First-principles data

Fe2Pt5Ni7 [P4/mmm, No. 123], Zn_Ni center (site 3 of 4), 14.3% Zn substitution | DFT (PBEsol) | average DOS within approximately ±0.4 eV of the Fermi level 1.163 states/eV per atom | spin polarization P close to the Fermi level -38.25 % | total magnetization of the cell 10.49 μ_B | highest spin moment of any atom 2.794 μ_B
ZnAlNO [Pca21, No. 29] | r2SCAN meta-GGA | ΔH_f -1.69 eV atom⁻¹
V8Ir [I4/mmm, No. 139] | optPBE-vdW (remark: doubtful: it includes the strain energy of another functional's geometry) | ΔH_f -0.23 eV atom⁻¹
Nb4Al2CN [P-3m1, No. 164], Sb_Nb center (next to 3 C), 25% Sb substitution | DFT (PBEsol) | average DOS within approximately ±0.4 eV of the Fermi level 0.490 states/eV per atom
PbCdI4 [C2/m, No. 12], 2D slab, layer count 1 | r²SCAN+D3(BJ) | hole eff. mass (directional harmonic avg.) 0.832 m_e
Y2MnS4 [Cmc21], As substituting for S (site 4 of 4), 1 in 16 | PBEsol+DMFT (remark: not the ground state) | long-time d-shell moment in the paramagnet (maximum over sites) 4.780 μ_B | maximum short-time (τ = 0) d-shell moment 4.803 μ_B
wurtzite-stannite Cu2HgGeS4 [Pmn21], Bi substituting for Ge, 1 in 4 | DFT (PBEsol) | substitution energy E_sub 1.38 eV
CaMgGe [Pnma], As substituting for Ge, 1 in 8 | OFR2 (remark: doubtful: it includes the strain energy of another functional's geometry) | substitution energy E_sub -0.67 eV